Computed values

formula & symmetry & case & method & cell volume per atom [A^3/atom] \\
\hline
B2NSb & R3m & - & DFT (PBEsol) & 11.8 \\
NaCaLuH6 & P-6 & at 2.5 GPa & DFT (PBEsol) & 10.1 \\